First-principles data

bare (0001)-oriented ruthenium surface, Zr atom (bonded to 4 N, and to 2 Ru of the surface) of intact adsorbed Zr(NEtMe)4, at a coverage of 0.63/nm² by RPBE ΔSCF on r2SCAN+rVV10 geometries (remark: not checked against measurements; less sure for a transition metal in a compound) => core-level Zr 3d5/2 binding-energy shift (relative to Zr bonded to 4 N in gaseous Zr(NEtMe)4, after adding the adsorbate-free surface's work function) -0.21 eV
bare monoclinic HfO₂(001) substrate, ordered monolayer of the phosphonic acid C6H6F9O3P (R-PO(OH)2 → RPO3H* + H*, R = 1H,1H,2H,2H-perfluorohexyl, H* on a surface anion), areal density 1.9 nm⁻², 1-molecule supercell by optB88-vdW on rev-vdW-DF2 geometries (remark: not checked against measurements; the surface may rebuild to a lower form; protons moved, so the layer isn't quite the equation's product; includes a rearrangement of the surface) => reaction energy per molecule (from the uncoated surface and the gas, negative if favourable) -5.08 eV
beryllium- and hafnium-codoped wurtzite GaN, with 16.7% and 16.7% of cation sites occupied, respectively, zero stress, one Ga₃₂Be₈Hf₈N₄₈ special quasirandom structure (SQS), single-domain by r2SCAN+rVV10 (remark: this method missed its lab check) => piezoelectric constant d33 10.1 pm/V, piezoelectric constant d31 -4.0 pm/V, piezoelectric constant d15 -2.2 pm/V, piezoelectric constant d33,f of a clamped film (along c) 6.66 pm/V
the reaction (EtCp)* → cyclo[C(CHCH3)CHCHCHCH]* + H* on Rh(100) by harmonic transition-state theory on r2SCAN+rVV10//rev-vdW-DF2 (remark: the same calculation in rev-vdW-DF2 missed its lab check on barriers) => log10 of the forward rate constant in s⁻¹ (200 °C) 11.7, log10 of the forward rate constant in s⁻¹ (300 °C) 11.8, log10 of the forward rate constant in s⁻¹ (400 °C) 11.8, log10 of the backward rate constant in s⁻¹ (300 °C, per site at unit coverages) 6.1
hexagonal Os in P6₃/mmc, Be diffusion via vacancies, substitutional on the Os site, paired with V_Os by RPBE on r2SCAN geometries (remark: not checked against measurements) => migration barrier (in all three dimensions) 2.27 eV, top of the highest hop in which the guest moves (above the lowest guest-vacancy pair) 0.49 eV, solute-vacancy binding energy (positive if they attract) 0.25 eV
bare α-Al2O3(1-102), surface Al atom (bonded to 5 O, and to O of the adsorbate; 0.2 Å below the adsorbate-free surface's top heavy atom) beside intact adsorbed EtOH, coverage 0.82 per nm² by HSE06 ΔSCF on r2SCAN+rVV10 geometries (remark: its calibration, in a metal, may not carry over) => core-level Al 2p3/2 binding energy (from the vacuum level of the adsorbate-free surface, calibrated to one measured line) 79.21 eV
TiN/o-ZrO₂/TiN stack in short circuit ((001)-oriented Pca2_1 film, Ti-terminated (111) electrodes), 8 cation planes thick, rock-salt TiN strained to fit the film, abrupt single-domain model, polarization counted from cubic fluorite, with 1 O added for each outermost cation at its top interface by PBEsol with a finer k-mesh on r2SCAN+rVV10 geometries (remark: not checked against measurements) => energy difference between the polarities (polarized up minus down) -0.30 J/m²
reaction HfH(cyclo[CCHCHCHCH])Cp(NH)Cl* → HfH(cyclo[CCHCHCHCH])CpCl* + NH* on Hf/N-terminated HfN(100) by harmonic transition-state theory on r2SCAN+rVV10//rev-vdW-DF2 (remark: the same calculation in rev-vdW-DF2 missed its lab check on barriers; the barrier may be too low, as DFT didn't follow the whole path) => log10 of the forward rate constant in s⁻¹ (200 °C) -10.3, log10 of the forward rate constant in s⁻¹ (300 °C) -6.3, log10 of the forward rate constant in s⁻¹ (400 °C) -3.4, log10 of the backward rate constant in s⁻¹ (300 °C, per site at unit coverages) 5.5
reaction of the HfO₂ model cluster Hf(OH)₃-OHf(OH)₃ with HF₂⁻ and NH₄⁺ in water that breaks the Hf–O bond, with 3 extra waters treated explicitly, 1 mol L⁻¹ preassembled etchant, metal first coordinates the incoming group by ωB97M-V/C-PCM//B3LYP-D4 (remark: this method missed its lab check; includes the metal's uptake of water; the metal may hold too few waters; forms with a further bridge, which can be much lower, were left out) => Gibbs energy of the reactant complex relative to the separated reactants (25 °C) -126.1 kJ/mol, Gibbs energy of the first intermediate relative to the separated reactants (with the bond whole and a new group other than water on the metal, 25 °C) -222.2 kJ/mol, Gibbs energy of the second transition state relative to the separated reactants (Hf-F forms, 25 °C) -178.9 kJ/mol, Gibbs energy of the second intermediate relative to the separated reactants (with the bond whole and a new group other than water on the metal, 25 °C) -235.3 kJ/mol, Gibbs energy of the third transition state relative to the separated reactants (Hf-O breaks, 25 °C) -184.7 kJ/mol, Gibbs energy of the product complex relative to the separated reactants (25 °C) -219.8 kJ/mol
amorphous In-Ga oxide (In:Ga = 1:5), O atom (bonded to 1 In and 2 Ga; 3.37 Å from the defect) at an O vacancy (charge 0; the missing O was bonded to 1 In and 2 Ga; nearest metals Ga at 1.6 Å, Ga at 2.1 Å, In at 2.2 Å, Ga at 3.0 Å and Ga at 3.3 Å) by HSE06 on r2SCAN geometries (remark: such values missed their lab check; a learned potential made the glass) => quadrupole coupling C_Q of ¹⁷O 5.23 MHz
CH₃CCHCCH adsorbed on the (100) facet of NiAl with Al as the terminating layer by RPBE//rev-vdW-DF2 (remark: the same calculation in rev-vdW-DF2 missed its lab check) => formation energy (against CH4(g) and H2(g)) 5.74 eV
zinc adatom on copper (100) by GGA-PBEsol (remark: the same calculation in r2SCAN+rVV10 missed its lab check on metal adatoms) => adsorption energy from the free atom (negative if bound) -1.629 eV
rhombohedral LaAlO₃, vanadium replacing Al, M_tot = 1 μ_B at q = +1, M_tot = 2 μ_B at q = 0 by HISS (remark: such values missed their lab check) => vertical emission energy if radiative (electron capture at charge +1) 2.12 eV, vertical photoionization energy (electron release from charge 0) 4.38 eV, vertical emission energy if radiative (hole capture at charge 0) 1.78 eV, vertical photoionization energy (hole release from charge +1) 4.04 eV
CH₂ on Al/Cu-terminated θ-CuAl₂(101) by rev-vdW-DF2 => net Bader charge on the adsorbate -1.24 e, work function change on adsorption (one adsorbate per 1.41 nm²) -0.11 eV, highest harmonic wavenumber of the adsorbate 3014 cm-1
Si₃N₄, PKA on the N sublattice, β-Si₃N₄, site on a C3 axis, CN = 3 (Si), 182-atom cell, T = 0 K, E_PKA = 46.9 eV, initial velocity ≈3° off [101̄0], 6° from a PKA→neighbor bond, impact parameter b = 0.2 Å to Si at 1.7 Å along the path, one MD run by r2SCAN molecular dynamics => distance of the struck atom from its site (at 2.66 fs) 0.64 Å, distance of the struck atom from its site (at 3.6 fs) 0.79 Å, distance of the struck atom from its site (at 5.36 fs) 0.85 Å, distance of the struck atom from its site (at 8.2 fs) 0.68 Å, distance of the struck atom from its site (at 12.1 fs) 0.57 Å, distance of the struck atom from its site (at 17.09 fs) 0.58 Å
OH-terminated α-cristobalite SiO₂(101) bearing 4.9 single Si–OH groups per square nanometer, O atom (in a molecule with no bond to the surface; bonded to P; accepting 2 H bonds from O) of intact adsorbed PO(OMe)3, at a coverage of 0.61/nm² by r2SCAN on r2SCAN+rVV10 geometries => Bader charge of O (ground state) -1.49 e, Bader charge of O (with the core hole, counting its charge) -0.83 e, adsorbate's gain of Bader electrons with the core hole (which overstates the charge transfer) 0.10